At the r2SCAN on HSE06 geometries level, Mo replacing Ga in wurtzite GaN (charge +1, spin 1, about C3v symmetry, nucleus: Ga with 4 N at 1.93 to 1.98 Å, 3.24 Å from the atom with the most spin, mean of 6 alike) shows a quadrupole coupling eQVzz/h of ⁶⁹Ga of 13.2 MHz and a net spin on the atom (in its Voronoi cell) of 0.013 electrons.